DFT results

* HfO<sub>2</sub>:Sc (Pca2₁, 12.5% cation-site substitution, 3.12% of O sites vacant for charge balance), σ = 0, Hf<sub>28</sub>Sc<sub>4</sub>O<sub>62</sub> SQS (one configuration), homogeneous P reversal through P4_2/nmc: PBEsol (remark: not checked against measurements) activation barrier for ferroelectric switching 55.5 meV per formula unit, end-point energy difference of the switching path (final minus initial) at fixed dopant arrangement 23.2 meV per formula unit, ½ΔP on switching, c-axis component 43.9 μC/cm2
* clean Mo(110) surface, reaction iPrOH → C3H7O* + H* (by C-H scission; iPrOH = isopropanol), A = 1.12 nm², P = 10 Pa: transition-state theory on r2SCAN+rVV10 (remark: this method missed its lab check on sticking probabilities; assumes that the H is carried off; with estimated vibrations) log10 of the site-normalized net reaction rate in s⁻¹ at 150 °C, with competing channels neglected 4.5, log10 of the site-normalized net reaction rate in s⁻¹ at 250 °C, with competing channels neglected 4.5, log10 of the site-normalized net reaction rate in s⁻¹ at 350 °C, with competing channels neglected 4.4, log10 of the site-normalized net reaction rate in s⁻¹ at 450 °C, with competing channels neglected 4.2
* the gas-phase dissociation SeH(CF3)⁺ → Se(CF3)⁺ + H: ωB97M-V//ωB97X-D3(BJ) (remark: not checked against measurements) energy change on dissociation at 0 K 3.26 eV
* gas-phase dissociative electron attachment e⁻ + SiH3(iPr-amd) → SiH3 + iPr-amd⁻, iPr-amd: N,N'-diisopropylacetamidinato: PBE0-D3(BJ)//ωB97X-D3(BJ) (remark: not checked against measurements) thermodynamic threshold energy at 0 K 1.93 eV
* Sr–Ru pair (neutral atoms, isolated), lowest state identified, negative values mean the ruthenium end is negative: scalar-relativistic r2SCAN net electric dipole at a pair distance of 0.3 Å -2.46 D, net electric dipole at a pair distance of 0.35 Å 3.66 D, net electric dipole at a pair distance of 0.45 Å 0.83 D, net electric dipole at a pair distance of 0.5 Å 0.46 D, net electric dipole at a pair distance of 0.6 Å 0.82 D, net electric dipole at a pair distance of 0.7 Å 0.79 D
* Al<sub>3</sub>O<sub>3</sub>N in non-crystalline form, reaction Al-O + H2O → Al-OH + H-O of one molecule with one Al-O bond, at one 1.79 Å bond picked as typical, with the attacked Al bonded to 2 O and 2 N, and the leaving O to 3 Al at angles of 89° and 131° to the bond, with the molecule beside it, before it reacts: r2SCAN+rVV10 (remark: a learned potential made the glass; other bonds change too) atoms-in-molecules (AIM) charge on the Al undergoing attack 2.46 e, net Bader charge on the departing O -1.63 e, atoms-in-molecules (AIM) net charge of the molecule's oxygen -1.43 e, QTAIM charge of the transferred H atom 0.62 e
* loss of H⁻ from RuH<sub>2</sub>(PF<sub>3</sub>)<sub>2</sub> on gas-phase electron attachment to leave neutral RuH(PF<sub>3</sub>)<sub>2</sub>: PBE0-D3(BJ)//ωB97X-D3(BJ) (remark: not checked against measurements) thermodynamic threshold energy at 0 K 2.27 eV
* Ruddlesden–Popper (RP) compound Ba<sub>4</sub>Sn<sub>3</sub>O<sub>10</sub>, unstressed: r2SCAN+rVV10 (remark: not checked against measurements) energy relative to 3 perovskite BaSnO3 + 1 rock-salt BaO -456.4 meV per formula unit
* Mn–Fe pair (neutral atoms, isolated), in the lowest electronic state located: scalar-relativistic r2SCAN gap from the lowest to the next electron configuration found with the atoms 1.4 Å apart 0.01 eV, gap from the lowest to the next electron configuration found with the atoms 1.5 Å apart 0.23 eV, gap from the lowest to the next electron configuration found with the atoms 1.6 Å apart 0.04 eV, gap from the lowest to the next electron configuration found with the atoms 1.8 Å apart 0.25 eV, gap from the lowest to the next electron configuration found with the atoms 2 Å apart 0.31 eV, gap from the lowest to the next electron configuration found with the atoms 2.2 Å apart 0.33 eV
* orthorhombic SrIrIn<sub>2</sub> (space group Cmcm), r2SCAN cell and atomic positions, with b > c > a: PBEsol ρλ along the a axis at constant λ 13.1 ×10⁻¹⁶ Ω m², ρλ along the b axis at constant λ 32.4 ×10⁻¹⁶ Ω m², ρλ along the c axis at constant λ 15.2 ×10⁻¹⁶ Ω m², resistivity scaling figure of merit ρλ (constant-λ approximation, from orientation-averaged σ) 17.3 ×10⁻¹⁶ Ω m²
* initially clean m-HfO<sub>2</sub>(-111) with substitutional S_O at an areal density of 5.3 nm⁻², reaction O(surface) + 1/2 S2(g) → S(surface) + 1/2 O2(g), surface unit cell of 1.31 nm²: rev-vdW-DF2//r2SCAN+rVV10 (remark: not checked against measurements) mean energy of reaction for building up this coverage from zero 1.85 eV
* hcp ruthenium, C in an interstitial position (C<sub>i</sub>), at the global minimum of its migration energy profile: r2SCAN (remark: a rival form or path lies close; the same calculation in PBEsol missed its lab check) lowest principal elastic dipole moment (positive sign: defect expands the lattice) 16.3 eV, P<sub>2</sub>, elastic dipole tensor eigenvalue with P<sub>1</sub> ≤ P<sub>2</sub> ≤ P<sub>3</sub> (positive for expansion) 16.3 eV, P<sub>1</sub> (elastic dipole principal values ordered P<sub>1</sub> ≥ P<sub>2</sub> ≥ P<sub>3</sub>, positive for dilatation of the crystal) 18.2 eV